- NaY14Ga3S12 (space group Cm), (010) surface: r2SCAN (remark: on the NaY4GaS4 side of (010), N next to Y, H to Ga and Y) r²SCAN barrier height ΔE‡ for dissociating adsorbed NH3 0.84 eV, r2SCAN TS energy for NH3 dissociation relative to the gas-phase molecule and clean surface -0.13 eV, DFT-r2SCAN energy of side-by-side NH3 dissociation products -1.13 eV
- hexagonal CrBa3N3 (space group P63/m), (10-11) face, no spin: r2SCAN work function 2.11 eV
- trigonal TiPtS4 (space group P-3m1), carriers: electrons: HSE06 with spin-orbit coupling where it matters, over all directions electron effective mass 0.84 m_e
- trigonal In17EuSbSe8S9 (space group P3m1): r2SCAN+rVV10 D_calc 4.57 g/cm^3, energy relative to competing phases 173 meV atom⁻¹, energy of cohesion 3.34 eV atom⁻¹
- monoclinic La3GeTe2 (space group C2/m): r2SCAN+rVV10 formation enthalpy -1.66 eV atom⁻¹
- triclinic V7CuBa16F48 (space group P-1): r2SCAN+U D_calc 4.74 g/cm^3, energy relative to competing phases 70 meV atom⁻¹, density of states at the Fermi energy 0.30 per eV per atom
- cubic TaZnBa2O6 (space group Fm-3m), neutral missing O atom (VO): r2SCAN change in net spin moment caused by a single vacancy -2.52 μB
- orthorhombic Sc2BiAc3S6 (space group Cmc21): HSE06 computed band gap 0.65 eV